Computed values

[MACE-MPA-0 (machine-learned potential)] BaAu2Al2 (P4/nmm): bulk modulus K = 61 GPa
[HISS] copper iron sulfide (Cu₃FeS₄) (P4̄3m): calculated electronic band gap = 0.00 eV
[WC] calcium cadmium zinc selenide (Ca₂CdZnSe₄) (Pmm2) (remark: doubtful: it includes the strain energy of another functional's geometry): formation energy from the elements = -1.11 eV/atom
[rMS-RPBEl] barium strontium carbide (BaSrC₄) (C2/m), superlattice, 2/2 stacking: formation energy from the elements = -0.09 eV/atom
[PET-MAD-S 1.6 (machine-learned potential)] Mg₂TaPt₃ intermetallic (P4/mmm): arithmetic mean of the Voigt and Reuss shear moduli = 69.50 GPa, VRH Young's modulus = 177.2 GPa, single-crystal elastic constant C11 = 233.6 GPa, single-crystal elastic constant C12 = 57.28 GPa, single-crystal elastic constant C13 = 105.2 GPa, single-crystal elastic constant C33 = 180.2 GPa
[vdW-DF-C09] CdSiAsP (P4̄), superlattice, 2/2 stacking (remark: doubtful: it includes the strain energy of another functional's geometry): formation energy from the elements = -0.12 eV/atom
[MACE-MPA-0 (machine-learned potential)] HfGeO₄ (I4₁/amd): single-crystal elastic constant C44 = 74.18 GPa, maximum phonon frequency at Γ (simulation cell) = 867.2 cm⁻¹, ν_VRH = 0.329, longitudinal sound speed in the polycrystalline material = 6.399 km/s, speed of sound (shear waves, polycrystal) = 3.232 km/s, elastic-constant Debye temperature TD = 473.1 K
[r2SCAN] BiPbSnSbO₄Cl₂ (Cm), superlattice, 2/2 stacking: mass density = 6.905 g/cm3, mean nearest-neighbour (NN) spacing = 2.400 angstrom, unit-cell edge length a = 12.48 angstrom, unit-cell edge length b = 5.552 angstrom, c = 10.99 angstrom, interaxial angle β in the conventional cell = 90.06 degrees
[r2SCAN] Ni₂TeSe₃S₃ (P31m), superlattice, 1/1 stacking (remark: doubtful: it includes the strain energy of another functional's geometry): formation energy from the elements = -0.10 eV/atom
[PBEsol] TiGaRuIr intermetallic (F4̄3m), superlattice, 1/1 stacking: formation energy from the elements = -0.79 eV/atom
[SCAN] ferroelectric TaLiO₃: hole conductivity effective mass (directional harmonic mean) = 1.810 m_0
[LDA] vanadium cobalt silicide (VCoSi) (P6₃/mmc) (remark: doubtful: it includes the strain energy of another functional's geometry): formation energy from the elements = -0.58 eV/atom